Computed values

We ran GGA-PBEsol on HfMo3N2 [P4mm] (remark: without LO-TO splitting) and found that its maximum zone-center phonon frequency (no LO-TO splitting) is 621 cm⁻¹.
When Ag2ScO4 [I41/a] is calculated with MACE-MPA-0 (machine-learned potential) (remark: without LO-TO splitting), the maximum zone-center phonon frequency (no LO-TO splitting) is 527 cm⁻¹.
When cubic cesium titanium(IV) iodide is calculated with N12 (remark: without LO-TO splitting), the maximum zone-center phonon frequency (no LO-TO splitting) is 184 cm⁻¹.
We ran GFN1-xTB (tight binding) on GaIn2N3 [P-4m2] (remark: without LO-TO splitting) and found that its maximum zone-center phonon frequency (no LO-TO splitting) is 472 cm⁻¹.
When Ba2ZnSbBi [Cmc21] is calculated with PET-OMat-S (machine-learned potential) (remark: without LO-TO splitting), the maximum zone-center phonon frequency (no LO-TO splitting) is 133 cm⁻¹.
We ran HSE on Co2Y2Mg3 [Cmmm] (remark: without LO-TO splitting) and found that its maximum zone-center phonon frequency (no LO-TO splitting) is 241 cm⁻¹.
We ran GGA-PBEsol on Ni3Pd2PtFe4 [P4mm] (remark: without LO-TO splitting) and found that its maximum zone-center phonon frequency (no LO-TO splitting) is 283 cm⁻¹.
We ran MACE-MPA-0 (machine-learned potential) on V3Mo5 [Cmmm] (remark: without LO-TO splitting) and found that its maximum zone-center phonon frequency (no LO-TO splitting) is 276 cm⁻¹.
We ran PET-MAD-S 1.6 (machine-learned potential) on Sc5GeTe4 [I4/m] (remark: without LO-TO splitting) and found that its maximum zone-center phonon frequency (no LO-TO splitting) is 250 cm⁻¹.
We ran r2SCAN+rVV10 on CrSnInCl6 [P3] (remark: without LO-TO splitting) and found that its maximum zone-center phonon frequency (no LO-TO splitting) is 337 cm⁻¹.
When SrKSb [P63/mmc] is calculated with r²SCAN (remark: without LO-TO splitting), the maximum zone-center phonon frequency (no LO-TO splitting) is 143 cm⁻¹.
When MnNb7 [I4/mmm] is calculated with r²SCAN (remark: without LO-TO splitting), the maximum zone-center phonon frequency (no LO-TO splitting) is 242 cm⁻¹.